r2SCAN meta-GGA gives the (10-11) facet of ordered Ga<sub>1.5</sub>Al<sub>0.5</sub>O<sub>3</sub> (R-3) (terminated by AlO over O) an outer atoms move out from slab middle (Al) of -0.41 Å and an outer atoms move out from slab middle (O) of -0.07 Å.
r2SCAN+rVV10 predicts that the (1 0 0) facet of monoclinic MnSb<sub>2</sub>S<sub>4</sub> (terminated by Sb over 2 S) has an outer atoms move out from slab middle (Sb) of -0.12 Å.
r2SCAN meta-GGA predicts that the (0 0 1) facet of Ruddlesden–Popper KLaTiO<sub>4</sub> (terminated by K over O) has an outer atoms move out from slab middle (K) of -0.01 Å.
r2SCAN meta-GGA gives the (1 0 -1) facet of Sc<sub>2</sub>GeO<sub>5</sub> (C2/c) (terminated by O over ScO) an outer atoms move out from slab middle (O) of -0.12 Å.
r2SCAN meta-GGA gives the (011) surface of LuCu2 (Imma) (ending in LuCu over Cu) an outer atoms move out from slab middle (Cu) of -0.21 Å and an outer atoms move out from slab middle (Lu) of -0.08 Å.
r2SCAN+rVV10 gives the (110) surface of cubic GeTe (Fm-3m) (ending in GeTe over GeTe) an outer atoms move out from slab middle (Ge) of -0.12 Å and an outer atoms move out from slab middle (Te) of 0.25 Å.
r2SCAN meta-GGA predicts that the (1 1 -2) facet of Y<sub>6</sub>PtSe<sub>2</sub>S<sub>3</sub> (C2/m) (terminated by Y<sub>6</sub>PtSe<sub>2</sub>S<sub>3</sub> over Y<sub>6</sub>PtSe<sub>2</sub>S<sub>3</sub>) has an outer atoms move out from slab middle (Se) of 0.20 Å, an outer atoms move out from slab middle (S) of 0.08 Å and an outer atoms move out from slab middle (Pt) of 0.02 Å.
r2SCAN meta-GGA predicts that the (1 1 0) facet of Mg<sub>2</sub>NiRh<sub>5</sub>B<sub>2</sub> (P4/mbm) (terminated by half a plane of Ni over MgRh<sub>2</sub>) has an outer atoms move out from slab middle (Ni) of -0.06 Å.
r2SCAN meta-GGA predicts that the (010) surface of RbC2N7O6 (P-1) (ending in O over O and N) has an outer atoms move out from slab middle (O) of 0.05 Å.
r2SCAN meta-GGA gives the (1 1 0) facet of ScTi<sub>3</sub>N<sub>4</sub> (Cmmm) (terminated by half a plane of ScTi over 2 N) an outer atoms move out from slab middle (Sc) of -0.12 Å and an outer atoms move out from slab middle (Ti) of -0.37 Å.
r2SCAN meta-GGA gives the (1 1 1) facet of LaRu<sub>2</sub>B<sub>2</sub> (Fddd) (terminated by La over B) an outer atoms move out from slab middle (La) of -0.10 Å.
r2SCAN meta-GGA predicts that the (0 1 0) facet of Sc<sub>6</sub>As<sub>2</sub>S (C2/m) (terminated by Sc<sub>6</sub>As<sub>2</sub>S over Sc<sub>6</sub>As<sub>2</sub>S) has an outer atoms move out from slab middle (S) of 0.08 Å and an outer atoms move out from slab middle (As) of -0.03 Å.
r2SCAN meta-GGA predicts that the (2 5 0) facet of Ba<sub>3</sub>Ti<sub>2</sub>O<sub>7</sub> (Fmm2) (terminated by BaO<sub>2</sub> (out of Ba<sub>3</sub>Ti<sub>2</sub>O<sub>7</sub>) over BaTiO<sub>2</sub> (out of Ba<sub>3</sub>Ti<sub>2</sub>O<sub>7</sub>), Ba<sub>2</sub>TiO<sub>5</sub> (out of Ba<sub>3</sub>Ti<sub>2</sub>O<sub>7</sub>), Ba<sub>2</sub>Ti<sub>2</sub>O<sub>5</sub> (out of Ba<sub>3</sub>Ti<sub>2</sub>O<sub>7</sub>) and Ba<sub>3</sub>Ti<sub>2</sub>O<sub>7</sub>) has an outer atoms move out from slab middle (Ba) of -0.07 Å.
r2SCAN+rVV10 gives the (1 0 0) facet of ordered Hg<sub>0.5</sub>Zn<sub>0.5</sub>Te (P-4m2) (terminated by half a plane of ZnTe over HgTe) an outer atoms move out from slab middle (Zn) of -0.55 Å and an outer atoms move out from slab middle (Te) of 0.24 Å.
r2SCAN+U gives the (0 1 0) facet of BaMgMnF<sub>7</sub> (P2<sub>1</sub>/c) (terminated by F over F (out of 3 F), 2 F (out of 3 F) and Mg) an outer atoms move out from slab middle (F) of -1.41 Å.
r2SCAN+rVV10 gives the (1 0 0) facet of RhBi<sub>3</sub> (Pnma) (terminated by Bi over Bi, RhBi and Bi) an outer atoms move out from slab middle (Bi) of -0.22 Å.